1. beta-W-type Nb3In, ε_biax = +1% in the (110) plane: MS-B86bl mean density of states in a window of roughly ±0.2 eV centred on E_F 1.429 states/eV per atom, E_strain -0.265 meV atom⁻¹, mean in-plane stress σ_∥ (positive = tensile) 0.399 GPa